Ag₄Zr₃ (space group I4/mmm) by r²SCAN → formation energy -0.1 eV/atom
TiEu₂SbO₇ (space group Ima2) by r²SCAN → formation energy -2.9 eV/atom
Y6Bi3Sb2Te (space group C2/m) by r²SCAN+rVV10 → formation energy -1.3 eV/atom
Al₂₄Pd₉La₄ (space group P1̄) by r²SCAN → formation energy -0.7 eV/atom
Rh₃Ba₈Se (space group R3̄m) by r²SCAN+rVV10 → formation energy -0.5 eV/atom
CdAgK₂Cl₅ (space group Cmc2₁) by r²SCAN+rVV10 → formation energy -1.7 eV/atom
HgRb₂Cl₄ (space group P2₁/m) by r²SCAN+rVV10 → formation energy -1.7 eV/atom
C₁₂H₂₈O₄P₂PtS₄ (space group P1̄) by r²SCAN+rVV10 → formation energy -0.4 eV/atom
Fr2KZnF6 (space group Fm-3m) by r²SCAN → formation energy -2.6 eV/atom
AcPb₂KCl₈ (space group Pmmm) by r²SCAN+rVV10 → formation energy -2.1 eV/atom
PaAgNa₂S₄ (space group P2/m) by r²SCAN → formation energy -1.4 eV/atom
Sn₂RuLa (space group P2₁/m) by r²SCAN → formation energy -0.6 eV/atom
GaRhLa₃ (space group C2/m) by r²SCAN → formation energy -0.6 eV/atom
UYNaS₄ (space group Imma) by r²SCAN+rVV10 → formation energy -1.9 eV/atom
RhVGe (space group P4/nmm) by r²SCAN → formation energy -0.5 eV/atom
CsNb4Br11 (space group Pmma) by r²SCAN+rVV10 → formation energy -1.2 eV/atom
Na2VO(SO4)2 (space group P212121) by r²SCAN+U → formation energy -2.0 eV/atom
TiSe₂ (titanium diselenide) (space group P6₃/mmc) by r²SCAN+rVV10 → formation energy -1.2 eV/atom
Th3WN6 (space group Cmc21) by r²SCAN → formation energy -1.7 eV/atom
C6H16I4N2Pb (space group P21/c) by r²SCAN+rVV10 → formation energy -0.2 eV/atom
IrK₃Cl₆ (space group P2₁/c) by r²SCAN+rVV10 → formation energy -1.7 eV/atom; vs measured: IrK3Cl6 (phase not stated): formation enthalpy = -1565 kJ/mol
Lu₂BaF₈ (space group C2/m) by r²SCAN → formation energy -4.4 eV/atom
Ba2RhGa2 (space group C2/m) by r²SCAN → formation energy -0.5 eV/atom
CsTl2SbO4 (space group Pmn21) by r²SCAN+rVV10 → formation energy -1.3 eV/atom
C₁₄H₁₅N₅S (space group P1̄) by r²SCAN+rVV10 → formation energy 0.0 eV/atom
Ru₄CrHf₅ (space group Pmma) by r²SCAN → formation energy -0.7 eV/atom
Al₅IrCo₄ (space group P4/mmm) by r²SCAN → formation energy -0.6 eV/atom
PbHfGeO5 (space group C2/c) by r²SCAN → formation energy -2.4 eV/atom
IrRuSrSi₂ (space group I4̄m2) by r²SCAN → formation energy -0.9 eV/atom
Cu₂BaSi (space group Pmmn) by r²SCAN → formation energy -0.3 eV/atom
GaPt₄Pu₂Si₃ (space group P4̄m2) by r²SCAN → formation energy -1.0 eV/atom
MgNa₄Ge₂Se₆ (space group C2) by r²SCAN → formation energy -1.1 eV/atom